DFT results

Within r2SCAN meta-GGA, Zn<sub>2</sub>SnO<sub>4</sub> (P<sub>4122</sub>) with substitutional W_Sn on 6.25% of Sn sites, 7.7×10²⁰ /cm³ (periodically repeated neutral dopants, lattice constants fixed at the undoped r2SCAN values, no SOC) (remark: not checked against measurements; dopant states pin the Fermi level, so the carrier count is an estimate) is found to have an average position of the lowest majority-spin W d state in the conduction band above E<sub>VBM</sub> of 2.12 eV, a lowest majority-spin conduction-band W d level, bottom relative to E<sub>VBM</sub> of 2.11 eV, a top of the lowest spin-majority W d-derived band in the CB, measured from the VBM of 2.13 eV, an occupation of the lowest conduction-band W d level in the majority spin channel of 100 % and a localisation on the W atom of the lowest majority-spin W d band in the conduction band of 68 %.